{"compound": "ordered Hf0.8Zr0.2Se1.6Te0.4", "space_group": "P3m1", "system": "point defect V_Hf^{0} (site 2 of 4), 45-atom cell, from the pure elements", "method": "r2SCAN+D3(BJ)-ATM", "formation enthalpy [eV]": 5.16}
{"compound": "Bi3PS3", "space_group": "P2_1/m", "system": "point defect Bi_P^{0}, 28-atom cell, from the pure elements", "method": "LDA", "remark": "doubtful: it includes the strain energy of another functional's geometry", "formation enthalpy [eV]": 0.29}
{"compound": "BiAu3Pd12", "space_group": "P4/mmm", "system": "point defect V_Au^{0} (site 2 of 2), 32-atom cell, from the pure elements", "method": "PBEsol", "formation enthalpy [eV]": 1.73}
{"compound": "BaYZn2Ge2", "space_group": "P63/mmc", "system": "neutral H interstitial, 36-atom cell, from the pure elements", "method": "HSE06", "remark": "doubtful: it includes the strain energy of another functional's geometry", "formation enthalpy [eV]": -0.77}
{"compound": "Cu2Ge", "space_group": "P4/nmm", "system": "point defect Ge_i^{0}, 24-atom cell, Cu-rich", "method": "r2SCAN+D3(BJ)-ATM", "remark": "doubtful: the cell, or its vacuum, may be too small for this result", "formation enthalpy [eV]": 1.11}
{"compound": "ZnNi6Fe", "space_group": "P4/mmm", "system": "point defect V_Ni^{0} (next to 4 Fe and 8 Ni), 32-atom cell, from the pure elements", "method": "r2SCAN", "remark": "doubtful: it includes the strain energy of another functional's geometry", "formation enthalpy [eV]": 1.77}
{"compound": "AgKFr2F6", "space_group": "Fm-3m", "system": "point defect V_F^{0}, 30-atom cell, from the pure elements", "method": "PET-MAD-S 1.6 (machine-learned potential)", "formation enthalpy [eV]": 1.96}
{"compound": "AlNb8", "space_group": "Fmmm", "system": "point defect V_Nb^{0} (next to 1 Al and 13 Nb), 36-atom cell, Al-rich", "method": "HSE06", "remark": "doubtful: it includes the strain energy of another functional's geometry", "formation enthalpy [eV]": 3.08}